PET-MAD-S 1.6 (machine-learned potential) predicts that Li2Pb2S3 [C2/m] has a bulk modulus B of 28 GPa.
r2SCAN+D3(BJ)-ATM predicts that a mercury atom occupying an aluminum lattice site in delafossite CuAlO2 [R-3m] (1/7 substitution) (remark: doubtful: it includes the strain energy of another functional's geometry) has a substitution energy of 9.4 eV.
PBEsol predicts that BaSr2Ag6 [P6/mmm] has an elastic stiffness coefficient c33 of 40.30 GPa, an elastic stiffness coefficient c44 of 20.65 GPa, a Hill-averaged Poisson ratio of 0.312, a longitudinal wave velocity of the polycrystalline aggregate of 3.138 km/s, a S-wave velocity of the polycrystalline material of 1.640 km/s and a Debye characteristic temperature from elastic data of 183.3 K.
MACE-MPA-0 (machine-learned potential) gives ordered Cd0.6Zn0.4Se0.2Te0.8 [I-4m2] a bulk modulus B of 40 GPa.
PBEsol predicts that a Fe2Co2Ni(110) slab [I4mm] (6.9 Å slab) has an electronic DOS in a window of about ±0.2 eV centered on the Fermi energy of 1.161 states/eV per atom, a spin polarization around the Fermi energy of -62.99 % and a maximum local spin moment of 2.921 μB.
r2SCAN+D3(BJ) gives Ca2CdI6 [P-31m] a calculated VBM–CBM gap of 2.9 eV.
PBEsol gives Ru2Ni2Cu [I4/mmm] an elastic stiffness coefficient c33 of 313.1 GPa, an elastic stiffness coefficient c44 of 169.5 GPa, a Hill-averaged Poisson ratio of 0.274, a longitudinal wave velocity of the polycrystalline aggregate of 6.297 km/s, a S-wave velocity of the polycrystalline material of 3.512 km/s and a Debye characteristic temperature from elastic data of 511.1 K.
SCAN+rVV10 predicts that a neutral vacant silicon site (site 7 of 10) in SnSi10C [Pm] (supercell size: 48 atoms) (remark: doubtful: the moment doesn't fit the electron count, so bands are partly filled on this k-mesh) has a cell spin magnetic moment of 0.521 μB and a maximum local spin moment of 0.224 μB.